Computed values

With r²SCAN+rVV10, we obtain for PdCu2 (space group I4/mmm, no. 139) a calculated electronic band gap of 0.0 eV.

Calculations on Ca8SnGeP2 (space group I4/mmm, no. 139) with PET-OMat-S (machine-learned potential) yield a lowest optical phonon frequency at Γ (imaginary shown as negative) of 66.36 cm^-1.